| crystal | symmetry | theory | formation energy referenced to the Pmc21 phases of Ga3AlN4 and Ga3InN4 [meV per atom] |
|---|---|---|---|
| ordered Ga0.75Al0.125In0.125N | Pm | GGA-PBE | 13.47 |